Computed values

| formula | case | theory | remark | result |
|---|---|---|---|---|
| CH₃CH₂OH(ads) → CH₂CH₂OH(ads) + H(ads) on MeCp-covered Ir(111) (1.9 MeCp/nm²) | slab area 1.61 × 10⁻¹⁴ cm² per cell | rev-vdW-DF2 | not checked against measurements | reaction energy with each species adsorbed separately -0.11 eV |
| amorphous-phase GeS₂ | reaction S-S + HCl → S-Cl + H-S of one molecule with one S-S bond, at one typical 2.06 Å bond, attacked S bonded to 1 S and 1 Ge, leaving S bonded to 1 S and 1 Ge at 94° to the bond | PBE0-D3(BJ) on r2SCAN+rVV10 geometries | the same calculation in r2SCAN+rVV10 missed its lab check on reaction energies; a learned potential made the glass | product-state energy with the free molecule plus empty glass as the zero of energy (negative = more stable) 0.38 eV |
| H₂* → 2 H* on silicon-terminated NiSi₂(111) precovered with 7.8 chlorine atoms per square nanometre | slab area 1.15 × 10⁻¹⁴ cm² per cell | rev-vdW-DF2 | not checked against measurements | reaction energy with each species adsorbed separately 0.32 eV |
| otherwise clean Si(001)-2×1 with its in-plane lattice constant strained by +1.5% | reaction SiH2Cl* → SiH2* + Cl* (decomposition of an adsorbed fragment; the group's Cl moves to a surface Si atom that is three or more bonds from its site, and its Si atom bonds to a surface Si atom that is two bonds from its site) at the two atoms of one dimer (Si-SiH2Cl and Si-Cl), slab model with a 2.44 nm² lateral cell | r2SCAN+rVV10 | not checked against measurements; a state with two lone dangling bonds may have a lower, spin-polarized form; the reference surface relaxed to a lower form | energy of reaction -0.64 eV |
| the reaction AlH(CH3)2* → Al(CH3)2* + H* on Al-terminated RuAl(100) precovered with 5.6 Cl per nm² | 1.07 nm² cell | RPBE//rev-vdW-DF2 | this method puts whole depositions too far uphill; the search may have missed a lower arrangement of the layer | reaction energy with each species adsorbed separately -0.13 eV |
| Rh(100): cyclo[C(O)CHCH₂CHCHCHCHCH]* → cyclo[CCHCH₂CHCHCHCHCH]* + O* | - | rev-vdW-DF2 | not checked against measurements | reaction energy with each species adsorbed separately 0.44 eV |
| hydroxylated rutile SnO₂(110) with 4.7 terminal and 4.7 bridging OH groups per nm² | reaction O-H* + O-SnMe3* → (O)2SnMe2* + CH4 (later ligand exchange; following O-H* + SnMe4 → O-SnMe3* + CH4; the grafted Sn is bonded to one O of the surface), slab model with a 1.29 nm² lateral cell | ωB97M-V//r2SCAN+rVV10 | not checked against measurements; sensitive to the slab's thickness | net reaction energy to the desorbed, separated products -0.11 eV; reaction energy to the adsorbed products, before desorption -0.28 eV; E_des of the gaseous product 0.17 eV |
| clean (110) surface of GaSb | etch step (*Sb)2(*SbH)GaBr → the surface without it + GaBr(g) (GaBr leaving; once the site has reacted with 1 HBr), periodic surface cell, 1.58 nm² in area | rev-vdW-DF2//r2SCAN+rVV10 | not checked against measurements | energy change of reaction through to fully separated products 1.57 eV; desorption energy (E_des) of the gas-phase product 0.87 eV |
| clean (110) surface of InAs | etch step (*AsF)(*F)2InF → the surface without it + InF3(g) (InF3 leaving; once the site has reacted with 3 F2), periodic surface cell, 1.57 nm² in area | HSE06-D3(BJ)//r2SCAN+rVV10 | not checked against measurements; it's only for a move to another site | reaction energy to the adsorbed products, before desorption 0.00 eV |
| the reaction Si3H8* → SiH3SiHSiH3* + H* on Si-terminated Mo3Si(110) precovered with 3.7 N(CH3)2 per nm² | 1.35 nm² cell | rev-vdW-DF2 | not checked against measurements; the layer rearranges into a higher form than its reference, and a lower one may exist; an adsorbate has partly split; the search may have missed a lower arrangement of the layer | reaction energy with each species adsorbed separately -0.50 eV |
| SiH₃CH₃* dissociating to SiH₂CH₃* + H* on Co/Si-terminated CoSi(100) at 2.6 acac/nm² | 1.56 nm² cell, acac: acetylacetonate | rev-vdW-DF2 | not checked against measurements | reaction energy with each species adsorbed separately 0.15 eV |
| bare AlN(101̄0) | reaction Ga(CH3)3(g) → Ga(CH3)2* + CH3* (dissociative adsorption; Ga(CH3)2 goes to the N atom and CH3 to the Al atom) at two top atoms that face each other across a trough (bare Al and bare N), slab model with a 1.23 nm² lateral cell | rev-vdW-DF2//r2SCAN+rVV10 | not checked against measurements | reaction energy ΔE, separated reactants → product -2.22 eV |
| amorphous AlOF model | ligand transfer F* + Ga(CH3)3 → CH3* + GaF(CH3)2, which hands CH3 to a top Al atom (originally bonded to 4 F and 2 O), periodic surface cell, 1.39 nm² in area | r2SCAN+rVV10 | not checked against measurements; one site of one small amorphous model; the ligand ends on another atom; the starting site has a lower form | E(separated products) − E(most strongly bound state found) 2.54 eV |
| reaction Al(N(CH3)2)I2* → AlI2* + N(CH3)2* on Al/Cu-terminated θ-CuAl2(101) | - | RPBE//rev-vdW-DF2 | this method puts whole depositions too far uphill | reaction energy with each species adsorbed separately 0.21 eV |
| SiH₃Cl(ads) → SiH₂Cl(ads) + H(ads) on Si-terminated NbSi₂(101̄2), N(CH₃)₂-precovered at 3.9 nm⁻² | slab area 1.53 × 10⁻¹⁴ cm² per cell | rev-vdW-DF2 | not checked against measurements; an adsorbed state may be short-lived | reaction energy with each species adsorbed separately -0.84 eV |
| otherwise H-covered Si(110) | reaction F* + H* → HF(g) (recombinative desorption) at two top atoms that face each other across a trough (Si-F and Ge-H), 1.25 nm² cell | HSE06-D3(BJ)//r2SCAN+rVV10 with a CCSD(T) cluster correction | not checked against measurements | reaction energy to the adsorbed products, before desorption 3.00 eV |